{"formula": "NbZrGaO6", "sg": "No. 150", "xc": "r2SCAN", "net magnetic moment μ [μB per atom]": 0.0}
{"formula": "AgI", "sg": "No. 139", "xc": "HSE06+D3", "net magnetic moment μ [μB per atom]": 0.0}
{"formula": "Cd3Bi2I12", "sg": "No. 162", "xc": "r2SCAN", "net magnetic moment μ [μB per atom]": 0.0}
{"formula": "HgNa8Te4", "sg": "No. 123", "xc": "r²SCAN+rVV10", "net magnetic moment μ [μB per atom]": 0.0}
{"formula": "ThSr4CO4", "sg": "No. 139", "xc": "r²SCAN+rVV10", "net magnetic moment μ [μB per atom]": 0.0}
{"formula": "Co2ZrSi2", "sg": "No. 129", "xc": "r2SCAN", "net magnetic moment μ [μB per atom]": 0.0}
{"formula": "GaRu2Er3Ge2", "sg": "No. 63", "xc": "r2SCAN", "remark": "4f moments left out", "net magnetic moment μ [μB per atom]": 0.0}
{"formula": "ScCsTe2", "sg": "No. 166", "xc": "r²SCAN+rVV10", "net magnetic moment μ [μB per atom]": 0.0}
{"formula": "Al10Zn6B", "sg": "No. 160", "xc": "r2SCAN", "net magnetic moment μ [μB per atom]": 0.0}
{"formula": "PbS", "sg": "R-3m", "xc": "rev-vdW-DF2", "net magnetic moment μ [μB per atom]": 0.0}
{"formula": "Hf2O9As2", "sg": "No. 12", "xc": "r2SCAN", "net magnetic moment μ [μB per atom]": 0.0}
{"formula": "Cd2TiTe4", "sg": "I-4", "xc": "r²SCAN+rVV10", "net magnetic moment μ [μB per atom]": 0.0}